DFT results

Within r2SCAN+rVV10, pyrochlore Tl2Pt2O7 is found to have a mean atomic volume of 11.9 Å³ per atom.
orthorhombic LiEu3O4 [Pnma] was studied in r²SCAN, where its calculated density equals 7.69 g/cm^3, its E_compound − E_competing phases equals -19 meV per atom, its cohesive energy Ec equals 5.39 eV/atom and its density of states at the Fermi energy equals 1.25 per eV per atom. Measurements on LiEu3O4 (Pnma) find a density of 7.51 g/cm³ (single crystal, X-ray density).
Within r2SCAN+rVV10, monoclinic Ag2HgGeSe2S2 [C2] is found to have a theoretical electronic band gap of 0.59 eV.
tetragonal BaCrN2 [P4/nmm] was studied in r²SCAN, where its G-modulus equals 44 GPa and its Young's modulus (Y) equals 117 GPa.
tetragonal Ag2InGaSe4 [I-4] was studied in r²SCAN, where its G-modulus equals 15 GPa and its Young's modulus (Y) equals 42 GPa.
Within r²SCAN, orthorhombic GaSb3O6 [Cmc21] is found to have a mean atomic volume of 16.1 Å³ per atom.
tetragonal LaRuGe [P4/nmm] was studied in r²SCAN, where its G-modulus equals 37 GPa and its Young's modulus (Y) equals 95 GPa.
orthorhombic ScNbP(001) [Pnma] was studied in LDA, where its WF equals 3.83 eV.
Within r²SCAN, monoclinic Pd8Au2Te [C2/m] is found to have a bulk elastic modulus of 165 GPa.
Within r²SCAN, orthorhombic Sr2CdAs2 [Cmc21] is found to have a net magnetic moment μ of 0.00 μB per atom.
Within r²SCAN, tetragonal La2Ni4AgGe3 [P-4m2] is found to have a mean atomic volume of 17.4 Å³ per atom.
Within HSEsol, forsterite (Mg2SiO4) is found to have a formation enthalpy of -3.02 eV/atom. Measurements on it find a formation enthalpy of -2178 kJ/mol (forsterite, 298 K).
Within r²SCAN, Fe3Ni3P2 [C2] is found to have a formation enthalpy of -0.36 eV/atom.
A Na_Cd center in orthorhombic ordered CdSe0.75S0.25 [Pmn21] was studied in the study of a defect (r2SCAN+rVV10, against HSE06's band edges, with one trapped carrier's self-interaction removed), where its defect formation energy for a midgap Fermi level, minimized over the allowed atomic chemical potentials equals 0.68 eV.
Within r2SCAN+rVV10, orthorhombic AgGe2Te3 [Immm] is found to have a theoretical electronic band gap of 0.00 eV.
Within r²SCAN, interstitial Ag in SrAl2Ge2O8 [C2/c] is found to have a binding energy of a single interstitial Ag atom of -3.30 eV, a lattice volume expansion due to a single silver interstitial of 7.6 Å^3 and a net cell magnetic moment change ΔM for one added Ag atom of 0.00 Bohr magnetons.